Simulation summary

Calculations on GdNbO4 (gadolinium orthoniobate) (space group P2/c) (for T = 300 K) with r²SCAN yield a cubic-to-harmonic force ratio in percent at classical thermal displacements of 14, a Γ_4ph as a percentage of Γ_total for heat-carrying phonons of 4 and a coherence contribution to lattice thermal conductivity in percent of 5.